{"compound": "YHoTl₂Se₄", "space_group": "P2/m", "method": "HSE06 hybrid DFT", "remark": "4f levels left out", "calculated least direct gap [eV]": 1.84, "calculated band gap with spin-orbit coupling [eV]": 1.60, "calculated least direct gap with spin-orbit coupling [eV]": 1.79}
{"compound": "Bi4CrS7", "space_group": "C2/m", "method": "HSE06 hybrid DFT", "calculated least direct gap [eV]": 0.76}
{"compound": "C₃₀H₂₈N₂NiS₄", "space_group": "P1̄", "method": "r2SCAN+rVV10", "calculated least direct gap [eV]": 1.92}
{"compound": "Ca3BiTe", "space_group": "Cmce", "method": "r2SCAN+rVV10", "calculated least direct gap [eV]": 0.59, "calculated band gap with spin-orbit coupling [eV]": 0.34}